At the r2SCAN+rVV10 level, one W adatom on W(110) with substitutional Ir at x = 0.25 in the first atomic layer (remark: this method missed its lab check on metal adatoms; the added element's arrangement is assumed) shows an energy of adsorption from the free atom (negative for stable adsorption) of -7.064 eV.

According to RPBE, a single Ti atom adsorbed on the Al(111) surface at a biaxial tensile strain of 1.5% (remark: the same calculation in r2SCAN+rVV10 missed its lab check on metal adatoms) has an energy of adsorption from the free atom (negative for stable adsorption) of -3.025 eV.

According to GGA-PBEsol, a single Co adatom on one layer of pseudomorphic Ni on Cu(111) (remark: the same calculation in r2SCAN+rVV10 missed its lab check on metal adatoms; the added element's arrangement is assumed) has an energy of adsorption from the free atom (negative for stable adsorption) of -4.537 eV.

At the r2SCAN+rVV10 level, a single Ta adatom on Nb(100) (remark: this method missed its lab check on metal adatoms) shows an energy of adsorption from the free atom (negative for stable adsorption) of -7.404 eV.

According to rev-vdW-DF2, an isolated N adatom on a 1T-SnS₂ monolayer (remark: not checked against measurements; the adatom is metastable, as it's lower once it enters or rearranges the surface) has an energy of adsorption from the free atom (negative for stable adsorption) of -2.615 eV.

According to GGA-PBEsol, a single Ag adatom on bare rutile TiO2(110) (remark: the same calculation in r2SCAN+rVV10 missed its lab check on metal adatoms; depends on the slab's thickness) has an energy of adsorption from the free atom (negative for stable adsorption) of -0.937 eV.

At the RPBE level, a lone W adatom on the Ga-alloyed Ta(110) surface, with Ga in 25% of top-layer sites (remark: the same calculation in r2SCAN+rVV10 missed its lab check on metal adatoms; the added element's arrangement is assumed) shows an energy of adsorption from the free atom (negative for stable adsorption) of -6.026 eV.

At the r2SCAN+rVV10 level, a single Bi adatom on Si(100)-(2×1), with one H on each dimer atom (remark: this method missed its lab check on metal adatoms) shows an energy of adsorption from the free atom (negative for stable adsorption) of -1.783 eV.

At the r2SCAN+rVV10 level, a single P adatom on clean InAs(110) (remark: not checked against measurements; the adatom is metastable, as it's lower once it enters or rearranges the surface) shows an energy of adsorption from the free atom (negative for stable adsorption) of -2.208 eV.

At the HSE06+D3(BJ)//r2SCAN+rVV10 level, a single B adatom on clean Ge(100)-p(2×2) with buckled dimers (remark: not checked against measurements; the adatom is metastable, as it's lower once it enters or rearranges the surface) shows an energy of adsorption from the free atom (negative for stable adsorption) of -3.641 eV.

At the GGA-PBEsol level, a Zn adatom on Ag(111) (remark: the same calculation in r2SCAN+rVV10 missed its lab check on metal adatoms) shows an energy of adsorption from the free atom (negative for stable adsorption) of -1.110 eV.

At the r2SCAN+rVV10 level, a Mn adatom on Os(0001) (remark: this method missed its lab check on metal adatoms) shows an energy of adsorption from the free atom (negative for stable adsorption) of -3.895 eV.

At the RPBE level, one In adatom on a bare (010)-oriented NiSi surface (Pnma cell with its shortest axis along b) (remark: the same calculation in r2SCAN+rVV10 missed its lab check on metal adatoms; probably depends on the cell's size; the thin slab distorts; the surface is metastable, as it has a lower form) shows an energy of adsorption from the free atom (negative for stable adsorption) of -2.624 eV.

At the RPBE level, an Os adatom on Ru(0001) (remark: the same calculation in r2SCAN+rVV10 missed its lab check on metal adatoms) shows an energy of adsorption from the free atom (negative for stable adsorption) of -5.784 eV.

At the r2SCAN+rVV10 level, a Sn adatom on Fe(100) (remark: this method missed its lab check on metal adatoms) shows an energy of adsorption from the free atom (negative for stable adsorption) of -4.484 eV.

At the GGA-PBEsol level, a Pt adatom on Zn(0001) (remark: the same calculation in r2SCAN+rVV10 missed its lab check on metal adatoms; the adatom is metastable, as it's lower once it enters or rearranges the surface) shows an energy of adsorption from the free atom (negative for stable adsorption) of -5.029 eV.